Calculated properties

a single W adatom on Al(111) with Ti in a quarter of its top layer / r2SCAN+rVV10 (remark: the added element's arrangement is assumed) / d_TS(ad–Al), shortest, lowest-barrier hop: 2.54 Å / height above the topmost atom of the clean surface at the saddle point of the lowest-barrier hop: 1.81 Å / size of the adatom's Hirshfeld spin moment at the activated state of the easiest hop: 3.41 Bohr magnetons